First-principles data

According to rev-vdW-DF2, PbSnS3 (space group R3m) (+0.8% biaxial strain in the (0001) plane) has a strain normal to the (0001) plane of -1.489 %. At the LDA level, cubic potassium antimonide shows a lattice constant a of 8.190 Å, a density of 2.890 g/cm³, a mean distance to the nearest neighbour of 3.546 Å, a shortest distance from Sb to its first shell of neighbours of 3.546 Å and a longest distance from Sb to its first shell of neighbours of 3.546 Å. Experiment gives K3Sb (Fm-3m) a = 8.5 Å (cubic DO3) and a density of 2.59 g/cm³ (cubic, BiF3 type, X-ray density). According to MEAM (force field), orthorhombic Cu$_3$Co$_5$ (space group Fmm2, orthorhombic) has a lowest optical phonon at the zone centre (negative if imaginary) of 135.5 cm⁻¹. According to PBEsol, orthorhombic Cu$_3$Rh (space group Cmme, orthorhombic) (4 GPa) has a lattice constant a of 2.649 Å, a lattice constant b of 4.317 Å, a lattice constant c of 16.90 Å, a density of 10.09 g/cm³, a mean distance to the nearest neighbour of 2.460 Å and a shortest distance from Cu to its first shell of neighbours of 2.434 Å. At the PBE level, wurtzite zinc sulfide (space group P6$_3$mc, hexagonal) (-3% axial strain in the [1-100] direction) shows a lattice constant a of 3.772 Å, a lattice constant c of 6.338 Å, a density of 4.058 g/cm³, a mean distance to the nearest neighbour of 2.337 Å, a shortest distance from Zn to its first shell of neighbours of 2.337 Å and a longest distance from Zn to its first shell of neighbours of 2.357 Å. Measurements on unstrained ZnS (wurtzite 2H, P63mc) find a density of 4.09 g/cm³ (X-ray density). Measurements on unstrained ZnS (wurtzite, P63mc) find a = 3.82, c = 6.238 Å. According to PBEsol, hexagonal InAg (space group P-6m2, hexagonal) (biaxial ε$_∥$ = +1.5%, (0001) plane) has a density of states within about 0.2 eV of the Fermi level of 0.296 states/eV per atom, a mean Fermi velocity of 11.33 10⁵ m/s and a mean in-plane stress, positive in tension of 1.529 GPa. At the PBEsol level, orthorhombic CSn$_2$ (space group Imma, orthorhombic) shows an energy of formation of 0.61 eV/atom. At the PBEsol level, trigonal Al$_3$NPAs (space group P3m1, trigonal) (+1.2% axial strain in the [0001] direction) shows an energy relative to the unstrained cell of 1.232 meV/atom and a uniaxial stress, positive in tension of 1.655 GPa.